DFT results

We ran r2SCAN on NbHgHS2 (P-6m2, hexagonal) (carriers: electrons, per-atom: 0.05) and found that its SC transition temperature (r2SCAN, electron-doped, 0.05 e⁻/atom) is 8.8 K, its anisotropic Tc at a doping of 0.05 electrons per atom (r2SCAN) is 12.9 K, its r2SCAN electron-phonon coupling constant λ at a doping of 0.05 electrons per atom is 0.76 and its α²F-weighted log-average phonon energy from r2SCAN with 0.05 excess electrons per atom is 19.2 meV.
When Cs6Cu2Si2Te7Se (Cm) (temperature: 300) is calculated with HSE06, the lattice thermal conductivity along the most conductive direction at 300 K from the Boltzmann transport equation with HSE06 is 0.35 W/mK, the orientation-averaged phonon thermal conductivity at 300 K excluding phonon-isotope scattering (BTE with the HSE06 hybrid functional) is 0.24 W/mK, the four-phonon scattering rate normalized to the total rate for heat-carrying phonons at 300 K (BTE at the HSE06 level) is 18.7 %, the phonon MFP at 50% of cumulative κL at 300 K from the HSE06 Boltzmann transport equation is 8.6 nm, the a-axis lattice thermal conductivity at 300 K (BTE, HSE06) is 0.19 W/mK and the lattice thermal conductivity along the b axis at 300 K from the Boltzmann transport equation with HSE06 is 0.16 W/mK.
We ran r2SCAN+rVV10 on Ti4V2O13 (C2/c) and found that its bulk modulus K is 181 GPa.
When ScHfTiN3 (Imm2) is calculated with r2SCAN, the net magnetic moment μ is 0.00 μ_B/atom.
We ran r2SCAN on Ba2Ge (Fm-3m, cubic) (temperature: 300) and found that its c-axis lattice thermal conductivity at 300 K from the Boltzmann transport equation with r2SCAN is 2.23 W/mK.
We ran LDA against the same mixture relaxed again on Mo3HfO8 (P6_3mc, hexagonal) (compare: mixture) and found that its energy above the competing phase assemblage in the local-density approximation is 136 meV atom⁻¹.
When MnNdB4(101) surface (Pbam, orthorhombic) is calculated with r2SCAN, the surface energy σ is 2.15 J m⁻².
We ran r2SCAN on NbMgB4 (Pmma, orthorhombic) and found that its V/N is 9.2 Å^3/atom.
We ran Boltzmann equation in PET-MAD, on a structure that the potential relaxed and DFT didn't on Sn3GaRu8NbZr3 (Pm-3m, cubic) (temperature: 300) and found that its κC/(κP + κC) at 300 K (phonon BTE, ML potential) is 3.04 %, its four-phonon scattering fraction for heat-carrying phonons at 300 K (BTE, MLIP) is 6.2 %, its phonon mean free path at 50% cumulative lattice thermal conductivity at 300 K (BTE, machine-learning potential) is 42.7 nm, its κ_lat (a axis, 300 K, MLIP-BTE) is 20.46 W/mK, its BTE-calculated LTC along the b axis at 300 K using a machine-learning force field (MLFF) is 20.46 W/mK and its κL along c at 300 K (MLIP-BTE) is 20.46 W/mK.
We ran r2SCAN+U on FeAuO2 (P42/mcm) and found that its net magnetic moment μ is 0.00 μ_B/atom.
We ran r2SCAN on the (103) surface of Y3GeS2 (Immm) and found that its surface energy σ is 0.74 J m⁻².
We ran r2SCAN on Al2NiMn (Pmma, orthorhombic) and found that its G-modulus is 67 GPa and its Young's modulus E is 168 GPa.
When Lu2Ca2NaAsSe2S2 (C2/m, monoclinic) is calculated with r2SCAN+rVV10, the calculated density is 5.36 g/cm³, the ΔE vs. competing phases is 70 meV atom⁻¹ and the E_coh per atom is 4.99 eV per atom.
We ran PBEsol+DMFT at 600 K with no U on the anions and a fixed double counting, paramagnetic, from the conductivity under 0.5 eV on FePrOS2 (Pbcm, orthorhombic) (double counting: fixed, bands: pbesol, kelvin: 600, wavelength: 633) (remark: as a metal, which may be false) and found that its DMFT plasma frequency from the optical conductivity below 0.5 eV is 1.76 eV.
We ran PBEsol on Y3CO (Fddd, orthorhombic) and found that its Allen–Dynes logarithmic average frequency is 25.3 meV and its twice the first moment of the Eliashberg function α²F(ω) is 345 meV².
We ran r2SCAN on Sc3CaO5 (Cmcm, orthorhombic) and found that its calculated density is 4.00 g/cm³, its ΔE vs. competing phases is 18 meV atom⁻¹, its E_coh per atom is 6.72 eV per atom and its total density of states (TDOS) at EF is 0.22 per eV per atom.
We ran r2SCAN+U on AgCuF4 (P-1) and found that its calculated density is 5.19 g/cm³.
We ran r2SCAN on Rh2Co3Fe3(110) surface (P4/mmm, tetragonal) and found that its E_vac − EF is 4.79 eV.
We ran r2SCAN with independent particles and HSE06's gap, where absorption reaches 1 per μm on TiBeLa3S7 (P6_3, hexagonal) and found that its threshold energy hν for an absorption coefficient of 1 per micron is 1.63 eV.
When Mn6PbBa7O20 (Cm, monoclinic) (temperature: 300) is calculated with Boltzmann equation in PET-OMat, on a structure that the potential relaxed and DFT didn't, the average lattice thermal conductivity at 300 K from the Boltzmann transport equation with a machine-learned potential is 1.16 W/mK, the BTE-calculated κ_latt in the direction of easiest heat flow at 300 K (ML interatomic potential) is 1.47 W/mK, the lattice contribution to the thermal conductivity at 300 K, minimized over direction (Boltzmann equation, ML interatomic potential) is 0.76 W/mK, the ratio of largest to smallest principal lattice thermal conductivity at 300 K from the phonon Boltzmann equation with a machine-learnt potential is 1.93, the isotopically pure mean κL at 300 K (MLIP, BTE) is 1.16 W/mK and the average phonon linewidth-to-frequency ratio at 300 K from the Boltzmann transport equation with a machine-learned interatomic potential is 3.71 %.
We ran r2SCAN on ZrGe2O6 (P42/mnm) and found that its net magnetic moment μ is 0.00 μ_B/atom.
When TlTe3(110) surface (Im-3m, cubic) is calculated with r2SCAN+rVV10, the surface energy σ is 0.24 J m⁻².
We ran r2SCAN on ErSiS (P3m1, trigonal) and found that its bulk modulus K is 103 GPa.
When the (10-10) surface of Ga6ON5 (P3m1) is calculated with r2SCAN, the surface energy σ is 1.68 J m⁻².
When CoMn2 (I4/mmm, tetragonal) is calculated with r2SCAN, the E_f is -0.23 eV per atom.
We ran r2SCAN+rVV10 on Cs3Rb5S4H4I4 (R3m, rhombohedral) and found that its bulk modulus K is 13 GPa.
When Cr5GaSe8 (C2/m, monoclinic) is calculated with r2SCAN, the calculated density is 5.32 g/cm³, the ΔE vs. competing phases is 69 meV atom⁻¹ and the E_coh per atom is 3.63 eV per atom.
When SnNb2O6 (C2/c) is calculated with r2SCAN+rVV10, the net magnetic moment μ is 0.00 μ_B/atom.
We ran r2SCAN+rVV10 on Ga4GeSb2Se (I-42m, tetragonal) and found that its E_f is -0.25 eV per atom.
When Ga2GeTe (Pmc21) is calculated with HSE06, the theoretical minimum direct energy gap is 1.06 eV.
We ran r2SCAN+U with the gap of HSE06, with independent particles on WRh2O6 (P4_2/mnm, tetragonal) and found that its film k at 365 nm is 1.77 and its thin-film refractive index (n) at λ = 365 nm is 3.40.
When IrOsRe2 (Pmm2, orthorhombic) is calculated with time-dependent r2SCAN, the main EELS peak energy (TDDFT) is 30.4 eV.